Crystal; Symmetry; System; Theory; DOS within ~0.2 eV of EF [states/eV per atom]; Average vF [10⁵ m/s]
WSiC2; P-4m2; -; LAK; 0.671; 4.065
Y2AgGa; P4/mmm; under 3 GPa; WC; 0.645; 3.482